Simulation summary

Formula; Symmetry; System; Functional; Remark; Result; measured
Ag1 Au6 Sn1; P-6m2, No. 187; neutral missing gold atom (V_Au) (site 2 of 2), 24-atom cell, from the pure elements; r²SCAN+SOC; doubtful: it includes the strain energy of another functional's geometry; defect formation enthalpy ΔH_f 0.26 eV; -
Ga2 Ge3 N8 Zn3; Cmm2, No. 35; indium incorporated on the gallium sublattice (In_Ga) (site 1 of 2), 1 in 4; DFT-r2SCAN; -; substitution energy 1.61 eV; -
ilmenite CdSnO3; -; -; HISS; -; "calculated largest energy gap near the Fermi level 4.021 eV; calculated occupied-unoccupied gap 4.021 eV"; band gap 3.07 eV (ilmenite)
Cd3 Ir4 Si1; Fmmm, No. 69; -; DFT-r2SCAN; -; "unit-cell edge length a 6.184 Å; lattice parameter b 6.187 Å; lattice parameter c 13.02 Å; ρ_calc 15.13 g cm⁻³; average nearest-neighbour interatomic distance 2.678 Å; mean bond length at the Cd site for 8-fold coordination 2.761 Å"; -